thorium hafnium oxide (Th$_{3}$HfO$_{8}$) (Pm$\bar{3}$m) | DFT-r2SCAN | formation energy -4.0 eV/atom
Rb-Na compound RbNa$_{2}$ (P6$_{3}$/mmc) | DFT-r2SCAN | formation energy 0.0 eV/atom
Ti6NbV7S26 (P-3), (10-11) surface | DFT-r2SCAN | surface formation energy 0.4 J m⁻²
calcium vanadium oxide (Ca$_{3}$VO$_{4}$) (Cmmm) | r2SCAN+U | mean atomic volume 13 Å³ per atom
zinc rhodium titanium oxide (Zn$_{3}$Rh$_{2}$TiO$_{8}$) (C2/m) | DFT-r2SCAN | bulk modulus B$_{0}$ 186 GPa
beta1-NiZn (P4/mmm) | DFT-r2SCAN | bulk modulus B$_{0}$ 171 GPa
Ba$_{4}$Fe$_{3}$Cr(SO$_{4}$)$_{8}$ (P$\bar{1}$) | r2SCAN+U | formation energy -2.1 eV/atom
zirconium oxide (Zr$_{5}$O$_{4}$) (I4/m) | DFT-r2SCAN | computed band gap 0.0 eV
(213) Ge$_{2}$Si surface (I4/mmm) | DFT-r2SCAN | surface formation energy 1.1 J m⁻²
LiMgMnIn$_{12}$Ga$_{2}$As$_{16}$ (Fmm2) | r2SCAN+rVV10 (remark: the magnetic order is undecided) | max. atomic moment 4.01 μ_B | spontaneous magnetization 0.05 T | magnitude of the spin polarization at the Fermi level 69 %
Li$_{3}$GaAl$_{2}$As$_{2}$Te$_{2}$Br$_{2}$ (P$\bar{4}$m2) | r2SCAN+rVV10 | net magnetic moment μ 0.0 Bohr magnetons per atom
KCoB3O6 (C2221) | DFT-HSE06 | computed band gap 4.7 eV
scandium niobium nitride (ScNbN) (P4/nmm), (112) surface | DFT-r2SCAN | WF 3.0 eV
strontium lutetium scandium oxide (Sr$_{3}$LuScO$_{6}$) (R$\bar{3}$c) | DFT-r2SCAN | shear modulus G 62 GPa | modulus of elasticity 155 GPa
Sr$_{2}$SbAs$_{3}$O$_{12}$ (P$\bar{3}$1m) | DFT-HSE06 | computed band gap 5.3 eV
nickel silicide (Ni$_{7}$Si$_{2}$) (P$\bar{3}$1m) | DFT-r2SCAN | formation energy -0.4 eV/atom